First-principles data

According to r²SCAN+rVV10 with HSE06 band edges, tetragonal SnO₂(100) contacted by cubic Ta₃Al₂C(100), lattice match 2 (remark: this method failed a lab check: a barrier's change between two metals on one substrate) has an n-type SBH of -0.377 eV and a p-type SBH of 3.23 eV.
According to r²SCAN, an amorphous SiO₂–HfO₂ dielectric stack incorporating a layer of Al–Sr–O with cation fractions of 75% Al and 25% Sr (remark: a learned potential made the glass) has a Vt shift of -0.218 V, an added stack thickness Δt of 2.09 angstrom and a formation energy per cation from the crystalline oxide of -0.109 eV.
At the r²SCAN level, Hf₃P [Cmcm] shows a total magnetic moment per atom of 0.00 μB per atom.
According to r²SCAN+rVV10 with HSE06 band edges, a bilayer with SnS₂ on top of SnSe₂ (remark: this method failed a lab check: barrier for holes) has a barrier height for holes going from SnSe₂ to SnS₂ of 0.870 eV.
At the r²SCAN+rVV10 level, cubic Ge(111) on a c-BN(110) substrate, lattice match 2 shows a work of separation of 0.761 J/m^2, a minimum distance across the interface d_min of 2.14 angstrom and an interface dipole Δ of -0.327 eV.
At the r²SCAN+rVV10 level, CrB-type TaB (partner: GaN(10-10)) shows an adhesion energy per unit area on GaN(101̄0) at the r²SCAN+rVV10 level of 3.47 J/m^2.
At the r²SCAN+rVV10 level, orthorhombic LaGaO₃(001) on a rhombohedral LaAlO₃(101̄4) substrate shows a work of separation of 3.56 J/m^2, a minimum distance across the interface d_min of 1.89 angstrom and an interface dipole Δ of 0.194 eV.
According to r²SCAN+rVV10, Pm-3m FeNi3(110) on P63mc AlN(11-20) has a minimum distance across the interface d_min of 1.97 angstrom and an interface dipole Δ of 0.0433 eV.
At the r²SCAN+rVV10 level, cubic CaSe(100) on a hexagonal BN(0001) substrate shows a work of separation of 0.306 J/m^2, a minimum distance across the interface d_min of 3.54 angstrom and an interface dipole Δ of 0.220 eV.
According to r²SCAN+rVV10, trigonal BaMg₂As₂(0001) on a hexagonal ZnO(112̄0) substrate has a work of separation of 1.70 J/m^2, a minimum distance across the interface d_min of 1.94 angstrom and an interface dipole Δ of -1.13 eV.
According to HSE06 + SOC, the junction between ZnSe and Hg₀.₂₅Zn₀.₄₃₇₅Cd₀.₃₁₂₅S, strained to GaAs (001) has a barrier height for electrons going from ZnSe to Hg₀.₂₅Zn₀.₄₃₇₅Cd₀.₃₁₂₅S of -0.814 eV, a barrier height for holes going from ZnSe to Hg₀.₂₅Zn₀.₄₃₇₅Cd₀.₃₁₂₅S of 0.463 eV, a computed band gap of ZnSe of 2.32 eV and a computed band gap of Hg₀.₂₅Zn₀.₄₃₇₅Cd₀.₃₁₂₅S of 1.97 eV.
According to r²SCAN+rVV10 with HSE06 band edges, hexagonal CdS(112̄0) covered by cubic RbAu(110) has a barrier height for holes going from RbAu to CdS of 1.50 eV and a barrier height for electrons going from CdS to RbAu of -0.514 eV.